DFT results

Calculations on B2 VRu [Pm-3m, #221] (at a pressure of 12 GPa) with BLYP yield a density of states within about 0.2 eV of the Fermi level of 1.786 states/eV per atom and a mean Fermi velocity of 2.938 10⁵ m/s.

Calculations on cubic Fe4Co8SiGe3 [Pm-3m, #221] with PET-OMat-S (machine-learned potential) yield a volume of 11.6 Å³/atom.

With HSE06, we obtain for rhombohedral MnPtO3 [R-3, #148] a magnetic moment of 0.00 μB/atom.

Calculations on HfPt2Se6 [C2/m] with HSE12s yield a calculated band gap of 1.06 eV.

With OFR2, we obtain for NiAuAgSn2 [P3m1] (on the lattice of PdAuAgSn2) a calculated band gap of 0.00 eV.

With HSE06, we obtain for orthorhombic Ce2GaAl4Si [Amm2, #38] a calculated band gap of 0.00 eV.

Calculations on orthorhombic Li3La3Pd2PtSi3 [Imm2, #44] (fixed Li3Sc3Pd2PtSi3 cell) with revTPSS (remark: doubtful) yield an electron effective mass of 0.62 m_e.

With HISS, we obtain for orthorhombic NiPd4In [Cmmm, #65] (at a pressure of 6 GPa) (remark: doubtful: it relaxed to a cell whose proportions differ from the given one's by over 8%) a calculated band gap of 0.00 eV.

With r2SCAN, we obtain for MnFe4Pd2Ni [P4/mmm] a magnetic moment of 2.12 μB/atom.

With r2SCAN, we obtain for tetragonal ZrNi2In5 [I4/mmm, #139] (biaxially strained by +0.5% in the (001) plane) a calculated band gap of 0.00 eV.

With HSE06, we obtain for monoclinic CdI3 [C2, #5] (remark: doubtful: it includes the strain energy of another functional's geometry) a formation energy of -0.62 eV/atom.

With Stillinger-Weber (force field), we obtain for rhombohedral Hg2Zn2S3Se [R3m, #160] an elastic constant C44 of 27.07 GPa, a Poisson's ratio (Hill average) of 0.329, a longitudinal speed of sound in a polycrystal of 4.258 km/s, a transverse speed of sound in a polycrystal of 2.149 km/s and an elastic Debye temperature of 251.3 K.

With BEEF-vdW, we obtain for orthorhombic LaOsAl4 [Pmma, #51] (biaxially strained by -1.2% in the (010) plane) a density of states within about 0.4 eV of the Fermi level of 0.423 states/eV per atom and a mean in-plane stress, positive in tension of -2.053 GPa.

Calculations on monoclinic indium sulphide [Cc, #9] with mBEEF yield an electron effective mass of 0.28 m_e.

Calculations on monoclinic PtPd3P [C2/m, #12] with PBEsol yield a volume of 14.8 Å³/atom.

Calculations on tetragonal Al5As4Bi [I-4, #82] with HSE06 yield a density of 4.382 g/cm³, a mean distance to the nearest neighbour of 2.486 Å, a lattice constant a of 9.169 Å, a lattice constant c of 5.802 Å and a mean distance from the Bi site to its 4 nearest neighbours of 2.688 Å.